First-principles data

crystal; system; method; remark; result
amorphous GaZnO_x (Ga/Zn = 5/1); Ga atom (bonded to 6 O at 1.89 to 2.12 Å), melt-quench model no. 8, without defects; LAK on r2SCAN geometries; "such values missed their lab check; a learned potential made the glass; the sign means little, as η is near 1"; C_Q (e²qQ/h) of ⁷¹Ga -16.7 MHz
amorphous Ga-Zn oxide (Ga:Zn = 2:1); "Ga atom (bonded to 4 O; 2.69 Å from the defect) at interstitial H (charge +1; as a hydroxyl; nearest metals Ga at 2.3 Å, Ga at 2.6 Å, Ga at 2.7 Å, Ga at 3.1 Å and Ga at 3.3 Å)"; DFT (r2SCAN); "such values missed their lab check; a learned potential made the glass; includes a lasting rearrangement of the glass"; "C_Q (e²qQ/h) of ⁷¹Ga -12.4 MHz; asymmetry parameter of the nuclear quadrupole interaction 0.86"
amorphous InGaO_x (In/Ga = 1/2); Ga atom (bonded to 4 O at 1.82 to 1.96 Å), melt-quench model no. 6, without defects; LAK on r2SCAN geometries; "such values missed their lab check; a learned potential made the glass; the sign means little, as η is near 1"; C_Q (e²qQ/h) of ⁷¹Ga 32.1 MHz